Computed values

SnGe3Si2N8 (space group R3m, No. 160) was studied in r2SCAN, where its mh* (harmonic average over directions) equals 0.726 m0.

Within rMGGAC, Na2LiPSe4 (space group I-4, No. 82) is found to have a mh* (harmonic average over directions) of 1.027 m0.